Calculated properties

gaseous NbMe4, name: tetramethylniobium by binary-encounter-Bethe (BEB) theory on Hartree-Fock orbitals with an ωB97M-V threshold (remark: not checked against measurements; Hartree-Fock's electronic state may differ from DFT's) -> total electron-impact ionization cross section at 50 eV 16.8 Å², total electron-impact ionization cross section at 70 eV 17.6 Å², total electron-impact ionization cross section at 100 eV 16.9 Å², total electron-impact ionization cross section at 200 eV 13.3 Å², total electron-impact ionization cross section at 500 eV 7.69 Å², total electron-impact ionization cross section at 1000 eV 4.64 Å²
gaseous Co(CO)4⁻, anion of: tetracarbonylcobalt by ωB97M-V//ωB97X-D3(BJ) -> ground state multiplicity M 1
bare Co(0001), reaction MoO2Cl2 → MoO2Cl* + Cl* at a full inhibitor layer of aniline (bound by aniline → C6H6N* + ½ H2; 2.0 per nm²), less one molecule per cell,, 1.47 nm² cell, gas at 10 Pa by transition-state theory on r2SCAN+rVV10 (remark: not checked against measurements; from a constrained structure, not a true saddle; with estimated vibrations) -> log10 of the forward prefactor in s⁻¹ at 400 °C, with the adsorbed state as the initial state 13.2, log10 of the surface reaction rate constant relative to the adsorbed state, k in s⁻¹, T = 400 °C 9.6
PH3 adsorbed on H-terminated Si(110), with one H on each top Si atom, undissociated, 0.80 molecules/nm² by r2SCAN+rVV10 -> shortest nonbonded P···H distance between adsorbate P and surface H 2.98 Å, largest change in phosphorus-hydrogen bond length on adsorption 0.001 Å
one tin atom on an unsupported 1H-phase NbS2 monolayer with one sulfur vacancy on the upper side by r2SCAN+rVV10 on rev-vdW-DF2 geometries (remark: not checked against measurements; noisy, as this method makes the sheet falsely magnetic) -> top-to-bottom penetration barrier (Eb) from the as-landed adsorbed state 4.27 eV, through-layer migration barrier for an atom landing on the lower face, relative to its landing site 4.21 eV
surface reaction SiH2F_ads → SiH2_ads + F_ads on NiSi(111), Ni/Si termination by harmonic transition-state theory on r2SCAN+rVV10//rev-vdW-DF2 (remark: the same calculation in rev-vdW-DF2 missed its lab check on barriers) -> log10(k1/s⁻¹), forward step, T = 200 °C 6.9, log10(k1/s⁻¹), forward step, T = 300 °C 7.8, log10(k1/s⁻¹), forward step, T = 400 °C 8.5, log10(k_rev/s⁻¹) at 300 °C, per site at unit coverages 2.8
Al0.75Sc0.25N:Lu (12.5 cat%), layered hexagonal structure with the layers fixed flat, zero pressure, one Al30Sc12Lu6N48 SQS by r2SCAN+rVV10 -> mean qB(Al) 2.50 e, mean qB(Lu) 1.92 e, mean qB(Sc) 1.88 e, mean qB(N) -2.28 e
hydroxylated α-Al2O3(0001) slab carrying 15.3 bridging OH groups per square nanometer of surface, surface O atom (bonded to H and 2 Al, and to Si of the adsorbate; donating 2 H bonds to O; 0.1 Å above the adsorbate-free surface's top heavy atom) beside intact adsorbed SiH2, 0.73 nm⁻² coverage by HSE06 ΔSCF on r2SCAN+rVV10 geometries (remark: its lab check passed, but had no case like this) -> oxygen 1s ionisation energy referred to the adsorbate-free surface's vacuum level after calibration against a single measured line 536.56 eV, oxygen 1s core-electron binding energy shift (ΔCEBE) from the same level in the substrate 2.40 eV
Ir_Pd in free-standing monolayer penta-PdS2 by rev-vdW-DF2 (remark: not checked against measurements) -> formation energy when neutral (from fcc Ir and fcc Pd) 1.09 eV
isolated neutral C–Pt diatomic system, lowest state found, impact parameter b = 0, vs. Ecm by scalar-relativistic r2SCAN (remark: not checked against measurements) -> distance of closest approach at 300 eV 0.651 Å, distance of closest approach at 1000 eV 0.4482 Å, distance of closest approach at 3000 eV 0.2986 Å
AlCl4 on the Al/Ni-terminated (110) surface of NiAl by rev-vdW-DF2 (remark: this method missed its lab check) -> formation energy relative to Al(s), HCl(g) and H2(g) -5.33 eV
isolated neutral As–Pd diatomic system, lowest-energy state found, separate α and β spatial orbitals by scalar-relativistic CCSD(T) (remark: unlike r2SCAN's) -> net number of unpaired spins at a separation of 1.5 Å 1, net number of unpaired spins at a separation of 2 Å 1
the gas-phase dissociative ionization e⁻ + SCl → S + Cl⁺ + 2 e⁻ by r2SCAN-D4//ωB97X-D3(BJ) (remark: not checked against measurements) -> minimum energy thermochemically required for the reaction at 0 K 16.10 eV
the reaction cyclo[CH(CH2CH3)CH2CH2CH2CH2CH2]* → cyclo[C(CH2CH3)CH2CH2CH2CH2CH2]* + H* on Ru(10-11) by rev-vdW-DF2 (remark: not checked against measurements) -> reaction energy for separately adsorbed reactants and products 0.04 eV
reaction BH(NH2)2(g) + e⁻ → B(NH2)2⁻(g) + H(g) by B2GP-PLYP-D3(BJ)//ωB97X-D3(BJ) (remark: not checked against measurements) -> minimum energy thermochemically required for the reaction at 0 K 4.52 eV
amorphous multicomponent oxide with In, Ga and Zn cations in a mole ratio of 1:1:2, In atom (neighbours O at 2.03, 2.06, 2.13 and 2.14 Å; nearest metal Zn at 3.12 Å; 2.73 Å from the defect) at an O vacancy (charge +1; the missing O was bonded to 3 In and 1 Zn; nearest metals Zn at 1.9 Å, In at 2.1 Å, In at 2.4 Å, In at 2.7 Å and Zn at 3.6 Å) by LAK on r2SCAN geometries (remark: not checked against measurements; a learned potential made the glass; it may ionize in a larger cell; the isotropic part lacks core polarization; this form is never the stable one in HSE06) -> ¹¹⁵In hyperfine tensor average (Axx + Ayy + Azz)/3 113 MHz, principal hyperfine parameter Aii of ¹¹⁵In (smallest in magnitude) 111 MHz, second-strongest principal hyperfine coupling to the indium-115 nucleus 113 MHz, principal ¹¹⁵In hyperfine coupling constant of greatest magnitude 115 MHz
amorphous WO3 with 4.1 OH per nm² (a model of tungsten's native oxide), reaction O-H* + HfCpCl3 → O-HfCl3* + CpH (HfCpCl3 = trichloro(cyclopentadienyl)hafnium), 1.46 nm² cell by rev-vdW-DF2//r2SCAN+rVV10 (remark: not checked against measurements; one patch of a glass that a learned potential made) -> final-state energy with products adsorbed, relative to reactants at infinite separation -0.98 eV, reaction energy from the separated reactants to the separated products -0.59 eV, E_des of the gaseous product 0.39 eV
Σ15 (5-12)[11-2] symmetric tilt grain boundary in fcc Rh by DFT-r2SCAN (remark: this method missed its lab check) -> grain boundary formation energy 1.538 J/m², ΔV/A 0.33 Å
the gas-phase reaction SiCl3(NEtMe) → SiCl3 + NEtMe by r2SCAN-D4//PBE0-D3(BJ) (remark: not checked against measurements) -> ΔH_diss(298 K) of the bond 366.1 kJ mol⁻¹
reaction TiCl3(OCH2CF3)(g) + e⁻ → TiCl3(g) + OCH2CF3⁻(g) by PBE0-D3(BJ)//ωB97X-D3(BJ) (remark: not checked against measurements) -> minimum energy thermochemically required for the reaction at 0 K 1.51 eV
monoclinic zirconium(IV) oxide (#14), substitutional lead impurity at the zirconium site, ground-state structure at each charge state q by DFT-r2SCAN (remark: not checked against measurements) -> relaxation volume for q = -2, EF at the VBM 16.5 Å3, relaxation volume for q = -2, EF at the CBM 16.2 Å3, strain derivative of the defect formation energy, dE_f/dε, for biaxial tension in the (001) plane, q = -2, EF at the VBM -320 meV/%, linear coefficient of E_f(ε) for uniaxial stress in the [100] direction, ε > 0 in tension, charge state -2, εF at the VBM -152 meV/%
polar orthorhombic (Pca21) ZrO2 with Ge on 3.12% of the cation sites and uncompensated vacancies on 1.56% of the O sites, stress-free, one quasi-random Zr31GeO63 cell, uniform polarization reversal with the polar and spacer layers swapping roles by r2SCAN+rVV10 (remark: the band's highest image may be no saddle) -> average volume per cation in the transition-state structure 34.08 Å3, calculated energy gap (at the transition state) 2.9 eV
iridium (Ir) (#225), isolated 0.67 nm thick (111) slab, thickness: 3 atomic layers, adsorbate: Cl (ordered, top side only), coverage: 7.8 atoms/nm² by DFT-r2SCAN (remark: not checked against measurements; the adsorbed atoms are so close that they probably repel and overlap) -> adsorption energy per Cl atom relative to ½ Cl2 (negative = bound, no ZPE) -1.26 eV
Cl-covered monoclinic HfO2(-111), 9.2 Cl atoms/nm², reaction Hf(Me2amd)* + Cl* + H(Me2amd)(g) → Hf(Me2amd)2* + HCl(g) (Me2amd = N,N'-dimethylacetamidinate) at a top Hf atom (originally bonded to 4 O and 3 Cl), 1.31 nm² surface cell by ωB97M-V//r2SCAN+rVV10 (remark: not checked against measurements; includes the strain of a crowded layer; may include a rearrangement of the surface) -> ligand-uptake reaction energy 0.14 eV
amorphous In-Ga-Zn oxide (In:Ga:Zn = 1:1:4), In atom (bonded to 5 O; 3.40 Å from the defect) at an O vacancy holding two H (charge +2; as one H on metal and a hydroxyl; the missing O was bonded to 1 In and 3 Zn; nearest metals Zn at 1.9 Å, Zn at 2.0 Å, Zn at 2.4 Å, In at 2.6 Å and Ga at 3.1 Å) by LAK on r2SCAN geometries (remark: such values missed their lab check, which had only other elements; a learned potential made the glass) -> ¹¹⁵In NQCC (C_Q) -272 MHz
unsupported (11-20) nanosheet of 10 cation layers taken from the wurtzite polymorph of AlN (P6_3mc), uncovered surfaces by one-shot HSE06 on r2SCAN+rVV10 orbitals and geometries (remark: not checked against measurements; the k-mesh can miss a band edge) -> average ionization potential of the two surfaces 6.70 eV, average electron affinity (EA) of the top and bottom surfaces 2.25 eV, calculated energy gap (counting any surface states) 4.5 eV
the first transition state in the aqueous cleavage of the Ge-Ge bond of Ge(GeH3)(OH)2-GeH3 (a cluster model of germanium) by F⁻ with NH4⁺, 3 further explicit waters, etchant at 1 mol/L, its parts already together, associative path; at this point: Ge-F forms by ωB97M-V/SMD//B3LYP-D4 -> Ge(central)–Ge(leaving) Wiberg index 0.94, net atomic charge of the germanium centre from intrinsic atomic orbitals 0.93 e, net atomic charge of the leaving Ge from IAO population analysis 0.26 e, Wiberg bond index of the forming Ge–F bond 0.11
Cl dopant at the O site of amorphous In-Ga-O with cation ratio In:Ga = 2:1, on a threefold-coordinated O site with Ga (1.86, 1.94 Å) and In (2.26 Å) neighbors in the pristine host by HSE06 (relaxed in HSE06) (remark: a learned potential made the glass; not checked against measurements; one site in one model) -> energy of the oxygen vacancy filling reaction with half a molecule of Cl2 (defect charge 0 unfilled and +1 filled, Fermi level at the conduction band minimum, negative if favoured) -2.58 eV, energy of the oxygen vacancy filling reaction with half a molecule of Cl2 (defect charge +2 unfilled and +1 filled, Fermi level at the conduction band minimum, negative if favoured) -1.07 eV
isolated neutral Cl–Tc diatomic system, lowest-energy state found, separate α and β spatial orbitals by scalar-relativistic Hartree-Fock (remark: unlike r2SCAN's) -> net number of unpaired spins at a separation of 0.6 Å 2, net number of unpaired spins at a separation of 0.7 Å 2, net number of unpaired spins at a separation of 1.2 Å 4, net number of unpaired spins at a separation of 1.8 Å 6, net number of unpaired spins at a separation of 2 Å 6
oxygen vacancy near the a-SiO2/a-InGaZnO4 interface (model 2), 1.8 Å into the amorphous SiO2 from interface 1, total charge 0, reaction: Si-Si + H2O → Si-OH + H-Si by DFT-HSE06 (remark: one path at one site in one model; the bonds that change differ from those named; may include a change elsewhere in the stack; more than one step, with one saddle converged; not checked against measurements) -> ETS − EIS 0.49 eV, reverse reaction barrier 2.67 eV
4H-SiC(0001) with bilayer-height steps and H termination away from the reaction site, reaction C2H4(g) → C2H4* (addition to dangling bonds; one C atom bonds to each site) at an atom of a step's edge and a top atom bonded to it (bare C and bare Si), 2.62 nm² surface cell by r2SCAN+rVV10 -> d_C-C (new bond, final state) 1.59 Å, new C-Si bond length in the product 1.88 Å
orthorhombic (Pca2_1) ZrO2(001) ferroelectric capacitor with N-terminated TaN(111) electrodes at zero bias, 8 cation planes thick, rock-salt TaN strained to fit the film, abrupt single-domain model, polarization counted from cubic fluorite, polarity named as it started, planes counted from the interface that the polarization points away from by r2SCAN+rVV10 (remark: not checked against measurements; the film didn't stay uniform, so its phase and any polarization are only the starting ones; an electrode reconstructed) -> LDOS at EF (cation plane 1) 0.0011 per eV per cation, LDOS at EF (cation plane 2) 5.2e-05 per eV per cation, LDOS at EF (cation plane 3) 5.7e-06 per eV per cation, LDOS at EF (cation plane 4) 6.5e-07 per eV per cation, LDOS at EF (cation plane 5) 5.8e-06 per eV per cation, LDOS at EF (cation plane 6) 6.7e-05 per eV per cation